Calculated properties

formula & symmetry & functional & K_0 [GPa] \\
\hline
Br4 Cu2 Zn1 & P-42m & BLYP & 25 \\
Al1 B3 N1 P3 & Amm2 & GFN1-xTB (tight binding) & 139 \\
Os1 Ru3 Ta12 & I4/mmm & PET-OMat-S (machine-learned potential) & 223 \\
MgAgPdZn & Pmmm & r²SCAN & 105 \\
MgVO3 & Cmcm & MACE-MPA-0+D3(BJ) (machine-learned potential) & 105 \\
CsKNa2SeTe & P4mm & PET-OMat-S (machine-learned potential) & 15 \\
Ag5 Cu4 & Fmm2 & GGA-PBEsol & 134 \\
Cd2 Pb4 S3 Se3 & C2/m & GGA-PBEsol & 61 \\
O3 Pd1 Sr1 & Cmcm & GGA-PBEsol & 150 \\
Pd4 Sb4 Ti1 Zr2 & I-42m & PET-MAD-S 1.6 (machine-learned potential) & 103 \\
ScHfAu4 & P4/mmm & GGA-PBEsol & 159 \\
Fe2 Ni5 Pd1 & I4/mmm & PET-OMat-S (machine-learned potential) & 164 \\
Hg2PoTe & P4/mmm & GGA-PBEsol & 57 \\
Mn2 Ni9 Pt1 & Cmmm & SevenNet-l3i5 (machine-learned potential) & 178 \\
Al1 Cr12 Ga1 Ge2 & Fm-3 & SevenNet-0 (machine-learned potential) & 221 \\
Au5 Ni4 & I4/mmm & EAM (force field) & 145 \\